CaSiGe(11-20) surface (No. 160), 9.7 Å film; DFT (LDA) (remark: doubtful: it includes the strain energy of another functional's geometry); E_surf: 1.03 J/m^2
Fe2BaSe3 (No. 63); DFT (LDA); N(E) within ~0.4 eV of E_F: 0.696 states/eV per atom
GaInCu2O4 (No. 164), point defect Pb_In, 1 in 4; DFT-PBEsol; a: 3.164 Å; c-axis lattice parameter: 11.62 Å; ⟨d_NN⟩ (dopant site, 6-fold coordination): 2.277 Å; relative change in volume per atom: 2.334 %
In4TeSe2S (No. 6), nanosheet, 1 layer; PBE+D3(BJ); formation enthalpy: -0.38 eV/atom
ZrO2 (P42/nmc), (100) surface, 5.4 Å film; HSE06@PBE; electron affinity: 1.45 eV; vs experimental value: ZrO2 (phase not stated): electron affinity 2.4 eV
GeSc2Te4 (I-4m2); DFT (LDA); mean atomic volume: 27.0 A^3/atom
RuCuAl4 (P4/mmm); DFT-PBE; N(E) within ~0.2 eV of E_F: 0.482 states/eV per atom
Al5NiCo(0 1 0) surface (No. 8), 4.2 Å film; DFT-PBEsol; E_surf: 1.53 J/m^2
ordered In0.5Ga0.5S (No. 160); PBE+D3; calculated band gap: 0.93 eV
ordered RuP0.5Sb0.5 (No. 31); DFT-PBE; a: 3.141 Å; b-axis lattice constant: 6.467 Å; c-axis lattice parameter: 6.268 Å; mass density: 9.257 g cm⁻³; average nearest-neighbour interatomic distance: 2.489 Å; shortest interatomic distance: 2.399 Å
GeCSi2O8 (P3); DFT-PBE; m_h* (harmonic average over directions): 2.002 m_e; highest zone-center phonon frequency of the computed cell: 1246 cm-1
Co2SrGe2(1 0 1) surface (No. 139), 11.2 Å film; DFT-PBEsol; work function: 4.25 eV
TiZrHf2O8 (No. 111), neutral point defect Ti_i, 24-atom cell, from the pure elements; DFT-PBE (remark: doubtful: it includes the strain energy of another functional's geometry); ΔE_f: 2.18 eV
AlGaPSb(11-20) surface (No. 160), 6.1 Å film; DFT-PBEsol; average nearest-neighbour interatomic distance: 2.439 Å; separation of the film's two opposite outermost atomic planes: 4.771 Å; shortest interatomic distance: 2.319 Å
YGe2SbTe5 (No. 156), neutral point defect Te_Sb, 36-atom cell; rev-vdW-DF2 (remark: doubtful: the moment doesn't fit the electron count, so bands are partly filled on this k-mesh); calculated HOMO-LUMO gap: 0.000 eV
ordered Ge0.5Si0.5O2(0 0 1) surface (No. 14), 9.4 Å film; DFT-PBE; average nearest-neighbour interatomic distance: 1.738 Å; separation of the film's two opposite outermost atomic planes: 8.885 Å; shortest interatomic distance: 1.641 Å
orthorhombic iron disulphide, point defect Cl_S, 1 in 16; DFT (r2SCAN) (remark: doubtful: it includes the strain energy of another functional's geometry); substitution energy: 1.10 eV
Cd2Zn3Se2Te3 (R3m), (11-20) surface, 4.4 Å film; DFT-PBE; E_surf: 0.16 J/m^2
ordered Zr0.5Ti0.5Ge (No. 38); DFT-PBE; mean atomic volume: 17.9 A^3/atom
ordered Zr0.5Ti0.5N (No. 166), neutral point defect V_Ti, 32-atom cell; DFT-PBEsol; average outward movement of the atoms coordinating the defect site: 0.091 Å; maximum host-atom displacement: 0.103 Å
NiPtGeSi(0 1 0) surface (No. 26), 17.7 Å film; MACE-MPA-0 (machine-learned potential); E_surf: 1.45 J/m^2
NbAsP, (100) slab, about 8 Å thick (on the ordered crystal's own axes), with Si for the outermost As; DFT (r2SCAN); work function: 3.94 eV
Pb2SSe (P4/nmm); DFT-PBEsol; a: 4.238 Å; c-axis lattice parameter: 12.02 Å; mass density: 8.085 g cm⁻³; average nearest-neighbour interatomic distance: 2.950 Å; shortest interatomic distance: 2.911 Å
GaAsP2Se6 (No. 146), nanosheet, 2 layers; rVV10; calculated minimum direct band gap: 0.971 eV